Simulation summary

rev-vdW-DF2//r2SCAN+rVV10 run on hydroxylated wurtzite ZnO(10-10), with 3.0 terminal OH, 3.0 bridging OH and 3.0 H2O per nm², etch step *Zn + *OH + HF(g) → *Zn-F + H2O(g) (HF turning OH into H2O), 1.34 nm² cell (remark: not checked against measurements) finished: activation barrier (from the adsorbed state) = 0.19 eV, transition-state energy (relative to the separated reactants) = -0.61 eV, reverse barrier (from the adsorbed products) = 0.35 eV, overall barrier (largest rise from any state to a later one, desorption included) = 0.67 eV
RPBE//r2SCAN+rVV10 run on amorphous SiO2 with 4.1 F per nm², etch step (*O)SiF3 + CHF3(g) → *OCHF2 + SiF4(g) (CHF3 breaking the last Si-O back bond; once the site has reacted with 2 HF), at the Si that starts bonded to F at 1.56, F at 1.57, F at 1.57 and O at 1.60 Å, whose 1.60 Å bond breaks, 1.45 nm² cell (remark: r2SCAN+rVV10 missed its lab check on barriers; a lower path may exist; one patch of a glass that a learned potential made; one site of one small amorphous model; the surface is metastable, as it has a lower form) finished: activation barrier (from the adsorbed state) = 3.69 eV, transition-state energy (relative to the separated reactants) = 3.83 eV, reverse barrier (from the adsorbed products) = 3.65 eV, overall barrier (largest rise from any state to a later one, desorption included) = 3.83 eV
RPBE//r2SCAN+rVV10 run on Ge(100)-(2×1):SH,H with one SH and one H per dimer and the SH groups aligned along one side of the row, reaction S-H* + AlMe3 → S-AlMe2* + CH4 (first ligand exchange), 1.28 nm² cell (remark: r2SCAN+rVV10 missed its lab check on barriers) finished: activation barrier (from the adsorbed state) = 0.47 eV, transition-state energy (relative to the separated reactants) = 0.56 eV, reverse barrier (from the adsorbed products) = 2.03 eV, overall barrier (largest rise from any state to a later one, desorption included) = 0.56 eV
rev-vdW-DF2//r2SCAN+rVV10 run on F/NH-terminated β-Si3N4(0001) (6.0 F/nm², 6.0 NH/nm²), ligand transfer F* + AlCl3 → Cl* + AlFCl2, which hands Cl to a top Si atom (originally bonded to 3 N and 1 F), 1.50 nm² cell (remark: r2SCAN+rVV10 missed its lab check on barriers; a higher saddle may lie on the way; the saddle covers only part of the step; the saddle may be that of another motion) finished: activation barrier (from the adsorbed state) = 0.86 eV, transition-state energy (relative to the separated reactants) = 0.00 eV, reverse barrier (from the adsorbed products) = 0.57 eV, overall barrier (largest rise from any state to a later one, desorption included) = 1.20 eV
r2SCAN+rVV10 run on pristine Ir(111) surface, reaction CCTBA → CO* + C11H10Co2O5* (dissociative adsorption), 1.02 nm² cell (remark: this method missed its lab check on barriers; the saddle may be that of another motion) finished: activation barrier (from the adsorbed state) = 0.22 eV, transition-state energy (relative to the separated reactants) = -0.68 eV, reverse barrier = 2.87 eV, overall barrier (largest rise from any state to a later one) = 0.22 eV
rev-vdW-DF2//r2SCAN+rVV10 run on hydroxylated monoclinic HfO2(-111) with 2.3 terminal and 2.3 bridging OH/nm², reaction O-H* + Cu(hfac)(vtms) → O-Cu(vtms)* + Hhfac (first ligand exchange; vtms = vinyltrimethylsilane), 1.31 nm² cell (remark: r2SCAN+rVV10 missed its lab check on barriers; a higher saddle may lie on the way; a lower path may exist; other bonds change too) finished: activation barrier (from the adsorbed state) = 1.77 eV
RPBE//r2SCAN+rVV10 run on bare anatase TiO2(101), reaction SiCl4 → SiCl3* + Cl* (dissociative adsorption), 1.16 nm² cell (remark: r2SCAN+rVV10 missed its lab check on barriers; a barrierless path may exist) finished: activation barrier (from the adsorbed state) = 0.45 eV, transition-state energy (relative to the separated reactants) = 0.82 eV, reverse barrier = 0.71 eV, overall barrier (largest rise from any state to a later one) = 0.82 eV
RPBE//r2SCAN+rVV10 run on H-passivated InN(0001), except at the reaction site, reaction CH3* + H* → CH2* + H2(g) (elimination from an adsorbed fragment; the group's H leaves with the other site's H) at two neighbouring top atoms (In-CH3 and In-H), H on three top atoms in four, 1.30 nm² cell (remark: not checked against measurements) finished: activation barrier = 2.26 eV, reverse barrier (from the adsorbed products) = 0.85 eV